{"compound": "RhCl on Al/Rh-terminated RhAl(110) with 5.9 preadsorbed Al(CH₃) per nm²", "system": "supercell area of 1.01 nm²", "method": "rev-vdW-DF2", "shortest interfacial Rh–Al bond, adsorbate Rh to surface Al [Å]": 2.43, "minimum Rh-Rh bond length between adsorbate and surface [Å]": 2.92, "length of the Rh–Cl bond in the adsorbed state [Å]": 2.29}